Computed values

## reaction Ru(CH2CHCHCH2)(PhEt)* → Ru(cyclo[C(CH2CH2)CHCHCHCHCH])(CH2CHCHCH2)* + H* on Ru(10-15) precovered with 11.8 H per nm², 1.69 nm² cell, PhEt: ethylbenzene
harmonic transition-state theory on optB88-vdW//rev-vdW-DF2 results
remark: the same calculation in rev-vdW-DF2 missed its lab check on clean surfaces' barriers; may be too fast, as any rise to the separated fragments isn't counted
log10 of the reaction probability per collision from the gas (300 °C, if the layer doesn't block it): 0.0

## first transition state for In-O bond cleavage by HF with H3O⁺ in the In2O3 cluster model In(OH)2(H2O)-OIn(OH)2(H2O) in water, 3 further explicit waters, etchant at 1 mol/L, its parts already together, a path on which the metal first binds the new group; at this point: In-F forms
ωB97M-V/SMD//B3LYP-D4 results
In-F Wiberg bond order (forming bond): 0.14

## nickel at the Σ3 (112)[1-10] symmetric tilt grain boundary in fcc rhodium, Γ = 1/0.71 atoms/nm²
RPBE results
remark: the same calculation in r2SCAN missed its lab check
segregation energy from a substitutional site in bulk Rh (negative if bound) (most stable site): -0.14 eV

## HfZrO4 [Pc], C on O's site next to Y on Zr's site, polar orthorhombic phase, Hf and Zr in alternate (001) planes, charge -1, at a 4-fold site of O, C1 symmetry, atom: the defect's C, with 1 O, 2 Hf, 1 Zr and 1 Y as neighbours
DFT (r2SCAN) results
on-site force constant (stiffest axis, with all other atoms held): 28.7 eV/Å²
on-site force constant (middle axis, with all other atoms held): 15.1 eV/Å²
on-site force constant (softest axis, with all other atoms held): 12.6 eV/Å²

## zincblende cadmium(II) telluride [F-43m], Ni replacing Cd (Ni_Cd), at the chemical-potential limit giving the lowest formation energy, Δμ(Ni) = -0.01 eV, Δμ(Cd) = -0.63 eV (elemental references)
r2SCAN+rVV10 with HSE06 band edges results
remark: not checked against measurements
formation energy with Fermi level at valence band top (charge 0): 0.86 eV
formation energy with Fermi level at valence band top (charge -1): 2.02 eV
formation energy with Fermi level at valence band top (charge -2): 4.16 eV
formation energy with Fermi level in mid gap: 0.86 eV

## h-BN [P63/mmc], C on N's site next to Si on B's site, at the measured lattice, charge 0
DFT (r2SCAN) results
Bader charge of B (mean over 2 atoms 1.9 Å from the defect's centre): 2.13 e
Bader charge of N (mean over 2 atoms 2.2 Å from the defect's centre): -2.27 e
Bader charge of N (mean over 2 atoms 2.6 Å from the defect's centre): -2.22 e
Bader charge of B (mean over 2 atoms 2.7 Å from the defect's centre): 2.22 e
Bader charge of N (mean over 2 atoms 3.1 Å from the defect's centre): -2.22 e
Bader charge of B (mean over 2 atoms 3.3 Å from the defect's centre): 2.23 e

## amorphous InGaZnO_x (In/Ga/Zn molar ratio 1/2/1), Zn atom (bonded to 5 O; 3.26 Å from the defect) at an O vacancy (charge +2; the missing O was bonded to 1 In, 1 Ga and 1 Zn; nearest metals Zn at 2.5 Å, In at 2.8 Å, Ga at 2.9 Å, Ga at 3.2 Å and Zn at 3.3 Å)
HSE06 on r2SCAN geometries results
remark: such values missed their lab check; a learned potential made the glass
quadrupole coupling C_Q of ⁶⁷Zn: 21.8 MHz

## P-site-doped AlP (F-43m) with 3.8×10²⁰ Se atoms per cm³ (1.56% of that sublattice), non-SOC calculation, ordered array of neutral impurities, host at its undoped r2SCAN lattice constants
TASK on r2SCAN geometries results
remark: not checked against measurements
shift on doping of the lowest level into which the conduction band edge splits: -0.129 eV
spectral weight of the lowest level into which the conduction band edge splits: 33 %
shift on doping of the second-lowest level into which the conduction band edge splits: -0.007 eV
spectral weight of the second-lowest level into which the conduction band edge splits: 67 %